formula	space group	functional	density of electronic states g(E) within roughly 0.4 eV on either side of the Fermi level [states/eV per atom]
scandium rhodium gallium boride (Sc₂Rh₅GaB₂)	P4/mbm, no. 127	r2SCAN	0.284
Pd₄La₂As₃Te	C222, no. 21	r2SCAN-L	0.469